According to HSEsol, HfZr2N (space group Cmc21) has a density of states within about 0.2 eV of the Fermi energy of 0.425 states/eV per atom. At the r2SCAN meta-GGA level, P replacing Se (P_Se) (site 1 of 2) in ScMgSe2 (space group R3m, no. 160) (1 in 14) shows a substitution energy E_sub of 0.61 eV. At the r2SCAN+rVV10 level, BaSrCuSb (space group F-43m) shows a calculated electronic band gap of 0.48 eV. According to optB86b-vdW, Cr replacing Si (Cr_Si) in strontium metasilicate (space group Pm-3m, no. 221) (1 in 8) has a net magnetic moment of the simulation cell (spin only) of 2.002 Bohr magnetons and a highest spin magnetic moment among all atomic sites of 1.912 Bohr magnetons. According to r2SCAN+D3(BJ), Sb replacing Te (Sb_Te) in Sc2GeTe (space group R-3m, no. 166) (1 in 7) has a density of states within about 0.4 eV of the Fermi energy of 0.234 states/eV per atom. According to r2SCAN+rVV10, MoV2O6 (space group P4_2/mnm, no. 136) has a density of states within about 0.4 eV of the Fermi energy of 0.627 states/eV per atom. According to r2SCAN meta-GGA, Hg5BiTe6 (space group P1) (far pair) has a calculated E_gap (HOMO-LUMO) of 0.000 eV. According to HSE06 hybrid DFT, Au replacing Rh (Au_Rh) (site 1 of 3) in Rh4La2Ge3Si (space group P-4m2, no. 115) (1 in 16) has a density of states within about 0.4 eV of the Fermi energy of 0.478 states/eV per atom.